According to ωB97X-D3(BJ), the gas-phase abstraction Rh(CH3NC(CH3)NCH3)(CO)2 + O → Rh(CH3NC(CH2)NCH3)(CO)2 + OH (Me-amd: N,N'-dimethylacetamidinate) has a q_Hirshfeld(Rh) in product 1 of 0.22 e, a r(O–H) for the bond formed in the second product of 0.98 Å, a Mayer bond order of the new O-H bond in the second product of 0.99 and a Hirshfeld atomic charge of O in the second reaction product of -0.17 e. According to ωB97X-D3(BJ), the gas-phase abstraction reaction of O atoms with RhH(CO)4 to give Rh(CO)4 and OH has a q_Hirshfeld(Rh) in product 1 of 0.12 e, a r(O–H) for the bond formed in the second product of 0.98 Å, a Mayer bond order of the new O-H bond in the second product of 0.99 and a Hirshfeld atomic charge of O in the second reaction product of -0.17 e.